DFT results

Rh2Al9, (001) film, with a thickness of about 9 Å | revPBE | density of electronic states g(E) within roughly 0.2 eV on either side of the Fermi level 0.393 states/eV per atom
GaAl2P2As (Imm2), (010) surface, 11.7 Å slab | DFT (PBEsol) | surface energy 1.02 J/m2
α-niobium subcarbide (Pnma), P_C, 1 of 8 replaced | DFT (PBEsol) | substitution energy 0.92 eV
Hg2Zn2Se2TeS (R3m) | DFT (PBE) (remark: doubtful: the k-mesh, or the interpolation on it, may be too coarse) | VRH shear modulus G 14.19 GPa | Hill-averaged Young's modulus 38.59 GPa | C11 63.15 GPa | C12 40.11 GPa | polycrystalline Poisson's ratio ν (Hill average) 0.360 | longitudinal wave velocity of the polycrystalline aggregate 3.188 km/s
ordered Sn0.25Si0.25Ge0.5 (R3m), (11-20) surface, H-capped slab of thickness 4.2 Å | PET-MAD-S 1.6 (machine-learned potential) | E_surf with the bulk solid and H2 molecules as reference states 0.346 J/m2
alpha-iron, Re_Fe, 1 of 32 replaced | DFT (r2SCAN) (remark: doubtful) | density of electronic states g(E) within roughly 0.4 eV on either side of the Fermi level 0.688 states/eV per atom | spin polarization P close to the Fermi level -19.68 % | total magnetization of the cell 74.96 Bohr magnetons | largest local magnetic moment (spin contribution) 2.601 Bohr magnetons
MoSn3O8 (Cmmm), P_O (site 1 of 3), doped with 3.12% phosphorus | DFT (PBEsol) | density of electronic states g(E) within roughly 0.4 eV on either side of the Fermi level 0.241 states/eV per atom | spin polarization P close to the Fermi level 40.14 % | total magnetization of the cell 4.52 Bohr magnetons | largest local magnetic moment (spin contribution) 0.666 Bohr magnetons
rutile vanadium dioxide (P4_2/mnm), (100) surface, 11.5 Å slab | DFT-LDA (remark: doubtful: it includes the strain energy of another functional's geometry) | surface energy 1.09 J/m2
Na2BrF (P4/mmm), (110) surface, 5.6 Å slab | HSE06@PBE | electron affinity 1.93 eV
ordered In0.25Ga0.75Sb (Amm2) | WC | computed energy band gap 0.00 eV; vs measured: In0.25Ga0.75Sb (alloy, F-43m): band gap = 0.5 eV (polycrystal, 300 K, electrical and optical)
CdInAlO4 (R3m) | RPBE | effective mass of electrons 0.22 m_0
LiIr3 (Imm2), (100) surface, 4.0 Å film | optB88-vdW | work function 4.16 eV
ScZnInO4 (R3m) | MACE-MPA-0 (machine-learned potential) | C44 48.34 GPa
RuIr (P-6m2), (11-20) surface, 5.4 Å slab | DFT (PBEsol) | surface energy 3.74 J/m2
C49 hafnium disilicide (Cmcm), (001) surface, 7.3 Å slab | DFT (PBE) | work function 4.30 eV; vs measured: HfSi2 (Cmcm): work function = 4.51 eV (298 K)
In2AlPAs2 (Cm), (010) surface, 4.2 Å slab | DFT (PBE) | electron affinity 3.56 eV
BaCrO2 (P4/mmm), Bi_Cr, 1 of 8 replaced | DFT (PBE) | lattice parameter a 4.123 Å | c-axis lattice parameter 3.857 Å | average bond length at the dopant site (4 nearest neighbors) 2.264 Å | ΔV_atom/V_atom 4.104 %
ordered Ga0.5Al0.5Te (P3m1), sheet, layer count 2 | HSE06@PBE | valence band maximum below the vacuum level 5.52 eV
W5Mo (Cmmm) | DFT-LDA | density of electronic states g(E) within roughly 0.2 eV on either side of the Fermi level 0.518 states/eV per atom
ordered Mo0.5W1.5Pt3Au3 (I4mm) | DFT (PBEsol) | computed energy band gap 0.00 eV
ordered Ge0.25Si0.75 (Pmn2_1), (100) surface, H-capped slab of thickness 11.6 Å | DFT (PBEsol) | slab thickness between the outermost non-H nuclei 9.703 Å | minimum interatomic distance excluding H atoms 2.340 Å
GaP (gallium(III) phosphide), (11-20) film, with a thickness of about 8 Å | DFT (PBE) | computed minimum direct band gap 1.972 eV
Sc2InN3 (Immm), (001) surface, 9.6 Å film | DFT-LDA (remark: doubtful: it includes the strain energy of another functional's geometry) | surface energy 2.92 J/m2
beta-GaAlO3, (100) surface, 17.7 Å slab | DFT (PBE) | average nearest-neighbor distance ⟨dNN⟩ 1.863 Å | slab thickness d between the centres of the outermost atoms 15.85 Å | closest atom–atom distance 1.821 Å